DFT results

* Ga3FeMg2 (Cmcm, no. 63): r2SCAN meta-GGA average Bader volume of Mg 6.4 Å^3, average Bader volume of Fe 17.7 Å^3, average Bader volume of Ga 22.3 Å^3
* RaPd(IO3)4 (P1): r2SCAN meta-GGA average Bader volume of Ra 28.3 Å^3, average Bader volume of Pd 19.1 Å^3, average Bader volume of I 17.3 Å^3, average Bader volume of O 16.1 Å^3
* NaAlSi3O8 (P-1): r2SCAN meta-GGA average Bader volume of Na 9.3 Å^3, average Bader volume of Al 3.5 Å^3, average Bader volume of Si 2.7 Å^3, average Bader volume of O 18.1 Å^3
* RuSbS (P21/c): r2SCAN meta-GGA average Bader volume of Ru 15.9 Å^3, average Bader volume of Sb 21.4 Å^3, average Bader volume of S 18.2 Å^3
* Au6Pd5Ca (Cmmm, no. 65): r2SCAN meta-GGA average Bader volume of Ca 11.2 Å^3, average Bader volume of Pd 16.0 Å^3, average Bader volume of Au 18.6 Å^3
* Tl5LaCl8 (I-4): r2SCAN+rVV10 average Bader volume of Tl 29.7 Å^3, average Bader volume of La 20.0 Å^3, average Bader volume of Cl 28.6 Å^3
* Mo4Nd2LiKO16 (C2/c, no. 15): r2SCAN meta-GGA average Bader volume of K 19.8 Å^3, average Bader volume of Li 3.3 Å^3, average Bader volume of Nd 15.9 Å^3, average Bader volume of Mo 9.8 Å^3, average Bader volume of O 14.8 Å^3
* C12H12O3 (P-1): r2SCAN+rVV10 average Bader volume of C 9.5 Å^3, average Bader volume of H 6.1 Å^3, average Bader volume of O 15.3 Å^3